Computed values

## ZrHfSTeSe2 (space group Pm), -2.25% (100) biaxial strain
r²SCAN+D3(BJ) results
average volume per atom: 25.4 Å^3/atom

## IrLaGe3 (space group I4mm)
r²SCAN+rVV10 results
average volume per atom: 19.9 Å^3/atom

## Ga2Li2S3Te (space group C2)
r²SCAN results
average volume per atom: 22.2 Å^3/atom

## Al3Ga5AsSb7 (space group Pmm2)
PET-OMAD-S (machine-learned potential) results
average volume per atom: 27.9 Å^3/atom

## C6H5N3OTe (space group P21), under an applied pressure of 6 GPa
PET-OMat-S+D3(BJ) (machine-learned potential) results
average volume per atom: 9.0 Å^3/atom

## GaInCo2Ir2Hf2 (space group P-4m2)
r²SCAN results
average volume per atom: 15.5 Å^3/atom

## BiMnNO (space group P4/nmm), under an applied pressure of 12 GPa
PBEsol results
average volume per atom: 12.1 Å^3/atom

## Nb8CuNi3Pt12 (space group R-3m)
BEEF-vdW results
average volume per atom: 16.0 Å^3/atom